First-principles data

Task: estimate the PBE0@PBE result for NbTaN2 (C2) ([100] axis strained by -3.6%, remaining dimensions unchanged) (remark: doubtful: the step to a band edge, which was taken from another method's bands, may not hold here).
Answer: calculated band gap 1.68 eV